Computed values

Mg(H2PO4)2·4H2O [P-1], electrons by r²SCAN + SOC -> Seebeck coefficient S at T = 300 K and doping concentration 1e+18 cm⁻³ -406 μV K⁻¹, Seebeck coefficient S at T = 300 K and doping concentration 1e+19 cm⁻³ -215 μV K⁻¹, Seebeck coefficient S at T = 300 K and doping concentration 1e+20 cm⁻³ -68 μV K⁻¹
NaSCN [Pnma], electrons by r²SCAN + SOC -> Seebeck coefficient S at T = 300 K and doping concentration 1e+18 cm⁻³ -652 μV K⁻¹, Seebeck coefficient S at T = 300 K and doping concentration 1e+19 cm⁻³ -455 μV K⁻¹, Seebeck coefficient S at T = 300 K and doping concentration 1e+20 cm⁻³ -263 μV K⁻¹, Seebeck coefficient S at T = 300 K and doping concentration 1e+21 cm⁻³ -104 μV K⁻¹
ordered Cu2Cd0.5Zn0.5SnS4 [P-42m], hole carriers by HSE06 + SOC -> Seebeck coefficient S at T = 300 K and doping concentration 1e+18 cm⁻³ 594 μV K⁻¹, Seebeck coefficient S at T = 300 K and doping concentration 1e+19 cm⁻³ 397 μV K⁻¹, Seebeck coefficient S at T = 300 K and doping concentration 1e+20 cm⁻³ 208 μV K⁻¹, Seebeck coefficient S at T = 300 K and doping concentration 1e+21 cm⁻³ 59 μV K⁻¹
O3Te [R-3c], hole carriers by r²SCAN + SOC -> Seebeck coefficient S at T = 300 K and doping concentration 1e+18 cm⁻³ 758 μV K⁻¹, Seebeck coefficient S at T = 300 K and doping concentration 1e+19 cm⁻³ 560 μV K⁻¹, Seebeck coefficient S at T = 300 K and doping concentration 1e+20 cm⁻³ 362 μV K⁻¹, Seebeck coefficient S at T = 300 K and doping concentration 1e+21 cm⁻³ 167 μV K⁻¹
HgO4S [Pmn2_1], hole carriers by HSE06 + SOC -> Seebeck coefficient S at T = 300 K and doping concentration 1e+18 cm⁻³ 696 μV K⁻¹, Seebeck coefficient S at T = 300 K and doping concentration 1e+19 cm⁻³ 498 μV K⁻¹, Seebeck coefficient S at T = 300 K and doping concentration 1e+20 cm⁻³ 302 μV K⁻¹, Seebeck coefficient S at T = 300 K and doping concentration 1e+21 cm⁻³ 122 μV K⁻¹
Ag2GaBO4 [I-4], electrons by HSE06 + SOC -> Seebeck coefficient S at T = 300 K and doping concentration 1e+18 cm⁻³ -356 μV K⁻¹, Seebeck coefficient S at T = 300 K and doping concentration 1e+19 cm⁻³ -171 μV K⁻¹, Seebeck coefficient S at T = 300 K and doping concentration 1e+20 cm⁻³ -49 μV K⁻¹
elpasolite Cs2F6NaY [Fm-3m], n-type carriers by HSE06 + SOC -> Seebeck coefficient S at T = 300 K and doping concentration 1e+18 cm⁻³ -392 μV K⁻¹, Seebeck coefficient S at T = 300 K and doping concentration 1e+19 cm⁻³ -202 μV K⁻¹, Seebeck coefficient S at T = 300 K and doping concentration 1e+20 cm⁻³ -63 μV K⁻¹
K2P2Si [Ibam], n-type carriers by r²SCAN + SOC -> Seebeck coefficient S at T = 300 K and doping concentration 1e+18 cm⁻³ -530 μV K⁻¹, Seebeck coefficient S at T = 300 K and doping concentration 1e+19 cm⁻³ -333 μV K⁻¹, Seebeck coefficient S at T = 300 K and doping concentration 1e+20 cm⁻³ -152 μV K⁻¹, Seebeck coefficient S at T = 300 K and doping concentration 1e+21 cm⁻³ -49 μV K⁻¹
K4GeO4 [P-1], electrons by r²SCAN + SOC -> Seebeck coefficient S at T = 300 K and doping concentration 1e+18 cm⁻³ -394 μV K⁻¹, Seebeck coefficient S at T = 300 K and doping concentration 1e+19 cm⁻³ -204 μV K⁻¹, Seebeck coefficient S at T = 300 K and doping concentration 1e+20 cm⁻³ -64 μV K⁻¹
Cd2HgS2Se [Cmc2_1], n-type carriers by HSE06 + SOC -> Seebeck coefficient S at T = 300 K and doping concentration 1e+18 cm⁻³ -228 μV K⁻¹, Seebeck coefficient S at T = 300 K and doping concentration 1e+19 cm⁻³ -79 μV K⁻¹, Seebeck coefficient S at T = 300 K and doping concentration 1e+20 cm⁻³ -22 μV K⁻¹
CLa2N2O4Si [P-1], n-type carriers by r²SCAN + SOC (remark: The electrons are so heavy that they may hop rather than move in bands, which the calculation assumes) -> Seebeck coefficient S at T = 300 K and doping concentration 1e+18 cm⁻³ -762 μV K⁻¹, Seebeck coefficient S at T = 300 K and doping concentration 1e+19 cm⁻³ -564 μV K⁻¹, Seebeck coefficient S at T = 300 K and doping concentration 1e+20 cm⁻³ -365 μV K⁻¹, Seebeck coefficient S at T = 300 K and doping concentration 1e+21 cm⁻³ -166 μV K⁻¹
Cd2CuGaTe4 [I-42m], n-type carriers by r²SCAN + SOC (remark: The undoped crystal's own electrons and holes change the coefficient by 10 μV/K or more up to 10¹⁸ per cm³ at 900 K, and the second set's often at heavier doping and lower temperature too. Those values hang on the gap, and on giving electrons and holes the same relaxation time. r2SCAN usually makes a gap too narrow. HSE06 gives these bands a gap of 1.09 eV) -> Seebeck coefficient S at T = 300 K and doping concentration 1e+18 cm⁻³ -182 μV K⁻¹, Seebeck coefficient S at T = 300 K and doping concentration 1e+19 cm⁻³ -68 μV K⁻¹, Seebeck coefficient S at T = 300 K and doping concentration 1e+20 cm⁻³ -57 μV K⁻¹